First-principles data

r²SCAN+rVV10 predicts that monoclinic Sn3SbAs (C2/m) has a formation energy of 0.00 eV/atom.
r²SCAN gives MgFe2RuO6 (R3) a largest atomic moment of 3.77 μB, a magnetisation of 0.23 T and a lead of parallel spins over the best other order of -159 meV per magnetic atom.